r²SCAN predicts that interstitial Cl in amorphous In-Ga-O with an In/Ga atomic ratio of 1/2 (charge -1, as a chloride ion, with Cl bonded to In at 2.50 Å, In at 2.77 Å) (remark: a learned potential made the glass) has a harmonic wavenumber of the highest localised defect vibration (host immobilised) of 302 cm^-1 and a q<sub>Bader</sub> of that Cl of -0.66 e.
r²SCAN predicts that interstitial O in amorphous Ga-Zn-O with an Ga/Zn atomic ratio of 2/1 (charge -2, as an oxide ion, with O bonded to Ga at 1.92 Å, Zn at 1.97 Å, Zn at 2.03 Å, Zn at 2.06 Å) (remark: a learned potential made the glass) has a harmonic wavenumber of the highest localised defect vibration (host immobilised) of 558 cm^-1 and a q<sub>Bader</sub> of that O of -1.31 e.